First-principles data

HSE06 on r2SCAN geometries run on a-InGaZnO (In:Ga:Zn = 2:1:2), Ga atom (neighbours O at 1.83, 1.87 and 1.88 Å; H at 1.58 Å; nearest metal In at 3.04 Å; 1.58 Å from the defect) at an O vacancy holding one H (charge -1; as H on metal; the missing O was bonded to 1 Ga and 3 Zn; nearest metals Zn at 1.7 Å, Ga at 2.1 Å, Zn at 2.5 Å, Zn at 2.8 Å and In at 2.8 Å) (remark: such values missed their lab check; a learned potential made the glass; it may ionize in a larger cell; metals trap two of the electrons, and in HSE06 such forms are almost never as stable as charge +1) finished: nuclear quadrupole coupling constant C_Q of ⁷¹Ga = 19.6 MHz, quadrupole asymmetry parameter η = 0.76
r²SCAN run on W5Si3 (I4/mcm, no. 140), W5Si3-type structure, in shear on (110) along [001], other stresses relaxed (remark: this method missed its lab check) finished: ideal shear strength (first maximum of the true stress) = 16.8 GPa, ideal-strength-to-shear-modulus ratio = 0.147
r2SCAN+rVV10 run on wurtzite-type ZnO with sodium substituted on 16.7% and boron on 16.7% of the cation sites, stress-free, one quasi-random Zn32Na8B8O48 cell, uniform polarization reversal through the layered hexagonal structure finished: average relative displacement of anions and cations on polarization reversal = 1.211 angstrom, average effective charge carried by an anion during switching = -2.05 e
rev-vdW-DF2 run on elimination of the cyclopentadienyl ligand from surface-bound Al(CH3CH(CH2)CH3)2(cyclopentadienyl), leaving Al(CH3CH(CH2)CH3)2* and cyclopentadienyl* on the Al-terminated (100) face of NiAl (remark: the barrier may be far too high, as the path may not begin at the reactant's lowest pose; the path may not begin at the reactant's pose) finished: transition-state Al–C bond length for the bond being broken = 2.05 angstrom, transition-state imaginary-mode wavenumber with immobile slab atoms, sign dropped = 55 cm⁻¹, q_Bader(ads) at the TS = -2.33 e, change in forward activation energy on including zero-point energy = -0.08 eV
dielectric-dependent r2SCAN hybrid on r2SCAN geometries run on Si (Fd-3m, no. 227), Tl_Si at the 30° Shockley partial, Burgers vector 1/6⟨112⟩, line along ⟨110⟩, glide plane (111), core structure: glide set, with its core atoms paired along the line, one defect per 15.4 Å of line (remark: the same calculation in r2SCAN missed its lab check) finished: dislocation binding energy of the defect with charge -1, positive if attractive = 0.53 eV
r²SCAN run on Hf (P63/mmc), in shear on (0001) along [2-1-10], other stresses relaxed finished: elastic strain energy per atom at a shear strain of 19.2% = 123.3 meV/atom, elastic strain energy per atom at a shear strain of 21% = 139.5 meV/atom
RPBE ΔSCF on r2SCAN+rVV10 geometries run on uncovered (110) face of tantalum, surface Ta atom (bonded to 10 Ta, and to O and C of the adsorbate; 0.1 Å above the adsorbate-free surface's top heavy atom; one of 5 alike) beside the adsorbed product of the step Mo(CO)6 → Mo(CO)5* + CO*, coverage 0.81 per nm² (remark: its lab check passed, but had no case like this; the product may have lower forms) finished: Ta 4f7/2 core-level binding energy relative to EF (calibrated against one experimental peak) = 22.25 eV, Ta 4f7/2 core-level shift with respect to the substrate line = 0.68 eV
r2SCAN+rVV10 run on monoclinic (P21/c) Hf0.5Zr0.5O2 with Mg on 6.25% of the cation sites and Nb on 12.5% of the cation sites, stress-free, one quasi-random Hf13Zr13Nb4Mg2O64 cell (remark: not checked against measurements) finished: average high-frequency dielectric constant ε∞ = 4.85
r²SCAN run on AlN, Pd at the Al position (Pd_Al), net spin 1 μB at charge -2 and 0 μB at charge -3 finished: configuration coordinate displacement ΔQ for the -2/-3 transition = 4.58 amu^½ Å, peak atomic displacement for the -2/-3 charge-state pair = 0.39 angstrom
RPBE ΔSCF on r2SCAN+rVV10 geometries run on bare Co(0001), O atom (bonded to C, and to 2 Co of the surface) of intact adsorbed tBuCOOH, coverage 1.19 per nm² (remark: its lab check passed, but had no case like this) finished: O 1s core-level binding energy relative to EF (calibrated against one experimental peak) = 532.56 eV
HSE06 on r2SCAN geometries run on a-InGaZnO (In:Ga:Zn = 2:1:3), O atom (bonded to 2 In and 1 Zn; 3.05 Å from the defect) at interstitial H (charge +1; as a hydroxyl; nearest metals Zn at 2.4 Å, In at 2.5 Å, Zn at 2.7 Å, In at 2.7 Å and Ga at 3.0 Å) (remark: such values missed their lab check; a learned potential made the glass; includes a lasting rearrangement of the glass) finished: ¹⁷O quadrupolar coupling constant C_Q = 5.68 MHz
r²SCAN run on amorphous In-Ga-O with In:Ga = 2:1, O atom (bonded to 1 In and 2 Ga; 2.58 Å from the defect) at interstitial H (charge -1; as H on metal; nearest metals Ga at 1.7 Å, In at 1.9 Å, In at 2.9 Å, In at 3.2 Å and Ga at 3.6 Å) (remark: not checked against measurements; a learned potential made the glass; usually not the lowest form at this charge; without the cell's charged background, about 0.2 eV higher per unit of positive charge; with the core hole its sign may differ) finished: initial-state O 1s core-level binding energy shift relative to the O average in the defect-free film = 0.30 eV, defect-induced initial-state shift in the O 1s binding energy of the same atom = 0.04 eV
r2SCAN on HSE06 geometries run on bixbyite In2O3 (Ia-3), F on O's site next to Zn on In's site, charge +1, spin 1/2, on the In site with 6 O at a mean 2.19 Å, about C1 symmetry, nucleus: O with 1 Zn at 2.05 Å and 3 In at 2.24 to 2.39 Å, 2.57 Å from the atom with the most spin finished: ¹⁷O quadrupolar coupling constant CQ = -6.51 MHz, Voronoi spin population of the atom = 0.353 electrons
RPBE//r2SCAN+rVV10 run on ZrF4(-111) in the β phase, ligand transfer F* + GaCl3 → Cl* + GaFCl2, which hands Cl to a top Zr atom (originally bonded to 6 F), 1.80 nm² cell (remark: not checked against measurements) finished: E_ads of the reactant prior to reaction (more negative = stronger binding) = 0.41 eV, ΔEr from isolated reactants to desorbed products = 0.68 eV, energy of the adsorbed product state with respect to the separated reactants = 0.64 eV, E_des(product) = 0.04 eV
HSE run on ZrO2 (Pca21, no. 29), Nb at the Zr position (Nb_Zr) (remark: less sure for a partly filled d or f shell; the carriers may be the host's own; a charge may not be stable; the host's gap may be too narrow; this method missed its lab check) finished: transition level (-/4-) above Ev = 5.21 eV, transition level (-/4-) below Ec = 0.32 eV
RPBE run on diffusion of Si along the Cu(111)–Ru(0001) coincidence boundary, matched at 13:12 surface cells, rotated by 16.1°, Ru strained by -2.7% and -2.7% (remark: the same calculation in r2SCAN missed its lab check; an idealized interface) finished: E_seg relative to the most stable bulk Cu site (negative = bound) = -0.50 eV